We ran r2SCAN ΔSCF on an In atom (neighbours O at 2.03, 2.06, 2.09 and 2.10 Å; nearest metal Zn at 2.94 Å; 3.07 Å from the defect) at interstitial H (charge +1; as a hydroxyl; nearest metals In at 2.6 Å, In at 2.7 Å, In at 3.0 Å, In at 3.1 Å and In at 3.1 Å) in amorphous In-Zn oxide (In:Zn = 2:1) (remark: not checked against measurements; a learned potential made the glass; includes a lasting rearrangement of the glass; without the cell's charged background, about 0.2 eV higher per unit of positive charge) and found that its ΔE_B(In 3d) with respect to the pristine-film In average is -0.04 eV.